First-principles data

1. CaCo2Sn2 (I4/mmm): MS0 E_f -0.2 eV atom⁻¹
2. Pb2VO4 (I4/mmm): r²SCAN E_f -1.8 eV atom⁻¹